First-principles data

compound  system  theory  remark  result
reaction Si(CH3)3(N(C(CH3)(NCH3))(CH3))* → Si(CH3)2(N(C(CH3)(NCH3))(CH3))* + CH3* on Ru(0001)  -  r2SCAN+rVV10//rev-vdW-DF2  not checked against measurements  reaction energy (each species adsorbed separately) -1.38 eV
the aqueous cleavage of the Si-O bond of Si(OH)3-OSiF3 (a cluster model of SiO2) by H3PO4  3 further explicit waters, etchant at 1 mol/L, associative path  ωB97M-V/SMD//B3LYP-D4  this method missed its lab check  electronic energy of the reactant complex relative to the separated reactants -59.4 kJ/mol; electronic energy of the first transition state relative to the separated reactants (Si-O forms) -28.2 kJ/mol; electronic energy of the intermediate relative to the separated reactants (adduct) -41.1 kJ/mol; electronic energy of the second transition state relative to the separated reactants (Si-O breaks and H transfer) -2.3 kJ/mol; electronic energy of the product complex relative to the separated reactants -44.0 kJ/mol